{"compound": "bare Cu(111)", "system": "reaction [C4H9S]* + RuCp2 → C5H5* + [C4H9S]Ru(C5H5) (RuCp2 = bis(cyclopentadienyl)ruthenium) at a full inhibitor layer of butanethiol (bound by BuSH → C4H9S* + ½ H2; 6.1 per nm²), less one molecule per cell,, 1.48 nm² cell, gas at 10 Pa", "method": "transition-state theory on rev-vdW-DF2//r2SCAN+rVV10", "remark": "not checked against measurements; from a constrained structure, not a true saddle; the products lie above the transition state; the top may be a constrained point on the way into the layer; with estimated vibrations", "lg(k/s⁻¹) for the reaction starting from the adsorbed state, 250 °C": -9.9}
{"compound": "a-Al2O3 with a surface OH coverage of 7.2 per nm²", "system": "Mo(CO)6 adsorbed on a full inhibitor layer of (dimethylamino)trimethylsilane (bound by SiMe3(NMe2) + H* → SiC3H9* + C2H7N; 2.7 per nm²), less one molecule per cell,, A = 1.11 nm² per cell", "method": "r2SCAN+rVV10", "remark": "one patch of a glass that a learned potential made; the slab has a lower form", "nearest-neighbour distance from the molecule's O to surface H [Å]": 2.27, "Δz of the precursor's Mo from the undisturbed layer's top heavy atom, positive above it [Å]": 0.0, "Bader net charge of the adsorbate [e]": -0.04}
{"compound": "non-crystalline In–Ga–Zn oxide with [In]:[Ga]:[Zn] = 2:1:1", "system": "O atom (bonded to 3 In and 1 Ga; 2.45 Å from the defect) at interstitial H (charge +1; as a hydroxyl; nearest metals Zn at 2.5 Å, Ga at 2.5 Å, In at 2.6 Å, Ga at 2.7 Å and In at 2.8 Å)", "method": "LAK on r2SCAN geometries", "remark": "such values missed their lab check; a learned potential made the glass", "¹⁷O quadrupolar coupling constant C_Q [MHz]": -2.47}
{"compound": "bare Ru(0001) surface", "system": "C atom (in C11H13Hf; bonded to 3 H and Hf, and to 3 Ru of the surface) of reacted HfCp2Me2 (split into C11H13Hf (on Ru) and CH3 (on Ru)), 0.99 nm⁻² coverage", "method": "PBEsol ΔSCF on r2SCAN+rVV10 geometries", "remark": "its lab check passed, but had no case like this; other products may be lower", "C 1s core-level binding energy (CLBE, Fermi-level reference, aligned to one measured peak) [eV]": 284.98}
{"compound": "baddeleyite-type HfO2", "system": "V(O), charge -2, spin 1, on the O site with 4 Hf at a mean 2.20 Å, about C1 symmetry, nucleus: Hf with 6 O at 2.06 to 2.28 Å, 3.86 Å from the atom with the most spin", "method": "DFT-HSE06", "remark": "hardly checked against measurements for such a metal; the ground state is unsure; the orbital term is left out, and may be large; the isotropic part lacks core polarization", "¹⁷⁷Hf Fermi contact hyperfine interaction [MHz]": 22.4, "axial hyperfine constant b of hafnium-177 with A∥ = a + 2b [MHz]": 2.51}
{"compound": "isolated neutral He–Sr atom pair", "system": "spin treatment: unrestricted, state: lowest found", "method": "scalar-relativistic r2SCAN", "spin-squared expectation value ⟨S²⟩ at 2.2 Å": 0.00, "spin-squared expectation value ⟨S²⟩ at 2.4 Å": 0.00, "spin-squared expectation value ⟨S²⟩ at 2.6 Å": 0.00, "spin-squared expectation value ⟨S²⟩ at 2.8 Å": 0.00, "spin-squared expectation value ⟨S²⟩ at 3 Å": 0.00, "spin-squared expectation value ⟨S²⟩ at 3.25 Å": 0.00}
{"compound": "tBuNH2 adsorbed on α-cristobalite SiO2(101) with 4.9 single silanols per nm²", "system": "coverage 0.61 per nm², intact", "method": "HSE06-D3//r2SCAN+rVV10", "remark": "the same calculation in r2SCAN+rVV10 missed its lab check", "adsorption energy (negative if bound) [eV]": -0.98}
{"compound": "an As dangling bond (backed by one Al, one Ga and one In) with S in place of the As near the interface of Al2O3 on As-terminated In0.5Ga0.5As(001)", "system": "0.8 Å into the In0.5Ga0.5As from interface 2, the lower As-terminated (001) face of In0.5Ga0.5As against Al2O3", "method": "DFT-HSE06", "remark": "one site in one model; shallow levels aren't counted", "charge state stable throughout the band gap of In0.5Ga0.5As [e]": 0.00}